According to r²SCAN, a Zn atom (bonded to 4 O; 2.61 Å from the defect) at interstitial H (charge -1; as a hydroxyl; nearest metals Zn at 2.4 Å, Zn at 2.6 Å, In at 2.8 Å, In at 2.8 Å and In at 2.9 Å) in amorphous InGaZnO4 (remark: such values missed their lab check; a learned potential made the glass; it may ionize in a larger cell; metals trap two of the electrons, and in HSE06 such forms are almost never as stable as charge +1) has a zinc-67 quadrupolar coupling C_Q of 20.2 MHz and an electric-field-gradient (EFG) asymmetry η of 0.62.